First-principles data

r²SCAN predicts that MgZnSi₂As₄ (No. 82) (uniaxial [110] strain of -1.2%) has a hole mass (harmonic mean over directions) of 0.236 m_e, an energy relative to the unstrained cell of 1.014 meV/atom and a uniaxial stress, positive in tension of -1.191 GPa.
r²SCAN predicts that Ta₃VN₄O₄ (No. 8) (constrained to the Ta₃NbN₄O₄ lattice) has a hole mass (harmonic mean over directions) of 1.183 m_e.
PBE predicts that HfWO₅ (No. 107) (remark: doubtful) has a hole mass (harmonic mean over directions) of 1.628 m_e.
PBEsol predicts that Al2ZrO5 (Cmcm) (+3% biaxial strain in the (001) plane) has a hole mass (harmonic mean over directions) of 1.090 m_e, an energy relative to the unstrained cell of 18.27 meV/atom and a mean in-plane stress, positive in tension of 8.557 GPa.